Computed values

zincblende BN, B_N defect, charge 0, spin 1, about Cs symmetry, nucleus: N with 4 B at 1.54 to 1.58 Å, 2.57 Å from the atom with the most spin, mean of 2 alike
functional: r2SCAN on HSE06 geometries
remark: the ground state is unsure; in a test radical the isotropic part was over 25% off the all-electron value
a_iso(¹⁴N): 5.33 MHz
¹⁴N anisotropic hyperfine constant b (A∥ = a + 2b): 1.58 MHz

β-Si3N4 (space group P6_3/m), O_i–Hf_Si center, charge -1, spin 1/2, about C1 symmetry, nucleus: N with 3 Si at 1.71 to 1.72 Å, 4.31 Å from the atom with the most spin
functional: PBEsol on HSE06 geometries
remark: this charge is never the stable one
a_iso(¹⁴N): 1.87 MHz
¹⁴N anisotropic hyperfine constant b (A∥ = a + 2b): 1.22 MHz
CQ(¹⁴N): -2.10 MHz
Voronoi spin population of the atom: 0.021 electrons

wurtzite AlN (space group P63mc), Co on Al's site, charge 0, spin 2, about Cs symmetry, nucleus: N with 3 Al at 1.88 Å and 1 Co at 1.96 Å, 1.96 Å from the atom with the most spin
functional: PBEsol on HSE06 geometries
remark: not a gapped ground state in this method
a_iso(¹⁴N): 5.07 MHz
¹⁴N anisotropic hyperfine constant b (A∥ = a + 2b): 1.43 MHz
CQ(¹⁴N): 0.77 MHz
Voronoi spin population of the atom: 0.225 electrons

alpha-GaN, Fe_Ga–B_Ga center, charge +1, spin 3, about C1 symmetry, nucleus: N with 3 Ga at 1.93 Å, 3.83 Å from the atom with the most spin
functional: DD-PBE0 on HSE06 geometries
remark: a state with opposed spins is lower; not HSE06's ground state
a_iso(¹⁴N): 4.81 MHz
¹⁴N anisotropic hyperfine constant b (A∥ = a + 2b): 6.14 MHz
CQ(¹⁴N): 4.38 MHz
Voronoi spin population of the atom: 0.797 electrons

Si2N2O (space group Cmc21), Cr on Si's site, charge -2, spin 2, about C1 symmetry, nucleus: N with 2 Si at 1.65 Å and 1 Cr at 2.02 Å, 2.02 Å from the atom with the most spin
functional: DD-PBE0 on HSE06 geometries
a_iso(¹⁴N): -2.89 MHz
¹⁴N anisotropic hyperfine constant b (A∥ = a + 2b): 0.24 MHz
CQ(¹⁴N): -1.39 MHz
Voronoi spin population of the atom: 0.043 electrons

4H-SiC, N_C–Cl_C center, 4H polytype, charge -1, spin 1/2, on the hexagonal site of C and the hexagonal site of C, about C1 symmetry, nucleus: N with 3 Si at 1.75 to 1.78 Å, part of the defect, 3.54 Å from the atom with the most spin
functional: HSE06
a_iso(¹⁴N): 1.25 MHz
¹⁴N anisotropic hyperfine constant b (A∥ = a + 2b): 0.08 MHz
CQ(¹⁴N): -2.18 MHz
ηQ: 0.16
Voronoi spin population of the atom: 0.003 electrons
p-orbital spin population in the atom's PAW sphere: 0.001 electrons

o-HfO2 (space group Pca2_1), H_i–N_O center, charge -1, spin 1/2, on the O site with 3 Hf at a mean 2.10 Å, about C1 symmetry, nucleus: N with 1 H at 1.02 Å and 3 Hf at 2.09 to 2.24 Å, part of the defect, 3.46 Å from the atom with the most spin
functional: PBEsol on HSE06 geometries
remark: this charge is never the stable one; the electron may be partly the host's own
a_iso(¹⁴N): -0.16 MHz
¹⁴N anisotropic hyperfine constant b (A∥ = a + 2b): 0.13 MHz
CQ(¹⁴N): 2.28 MHz
Voronoi spin population of the atom: 0.002 electrons

monoclinic ZrO2 (space group P21/c), N on O's site next to Nb on Zr's site, charge +1, spin 1/2, on the O site with 3 Zr at a mean 2.09 Å, about C1 symmetry, nucleus: N with 1 Nb at 2.02 Å and 2 Zr at 2.19 to 2.25 Å, part of the defect and with the most spin
functional: r2SCAN on HSE06 geometries
remark: this charge is never the stable one; in a test radical the isotropic part was over 25% off the all-electron value
a_iso(¹⁴N): 42.3 MHz
¹⁴N anisotropic hyperfine constant b (A∥ = a + 2b): 35.9 MHz

HfZrO4 (space group Pc), N on O's site next to Sc on Hf's site, polar orthorhombic phase, Hf and Zr in alternate (001) planes, charge +1, spin 1/2, on the O site with 2 Hf and 1 Zr at a mean 2.11 Å, about C1 symmetry, nucleus: N with 1 O at 1.39 Å, 1 Sc at 2.08 Å and 1 Zr at 2.21 Å, part of the defect and with the most spin
functional: DD-PBE0 on HSE06 geometries
a_iso(¹⁴N): 26.7 MHz
¹⁴N anisotropic hyperfine constant b (A∥ = a + 2b): 39.3 MHz
CQ(¹⁴N): -7.23 MHz
Voronoi spin population of the atom: 0.767 electrons

bixbyite Y2O3, N_O–F_O center, charge -1, spin 1/2, about C1 symmetry, nucleus: N with 4 Y at 2.22 to 2.29 Å, part of the defect, 4.83 Å from the atom with the most spin
functional: r2SCAN on HSE06 geometries
remark: this charge is never the stable one; in a test radical the isotropic part was over 25% off the all-electron value
a_iso(¹⁴N): 0.23 MHz
¹⁴N anisotropic hyperfine constant b (A∥ = a + 2b): 0.03 MHz